Calculated properties

The recoil ejection of Cl from the surface of HCl-dosed clean amorphous InGaZnO4, 3.4 HCl/nm² (Cl recoil perpendicular to and away from the surface, site 0.01 Å below the outermost atom, 1 Cl–In surface bond, cell area 1.16 nm², 0 K) was studied in r²SCAN (remark: a learned potential made the glass), where its pre-recoil Cl–In bond distance between the kicked species and the surface equals 2.38 Å, its initial Bader charge of the Cl recoil atom equals -0.63 e and its mean Bader charge on the bonded In neighbors before the kick equals 1.89 e.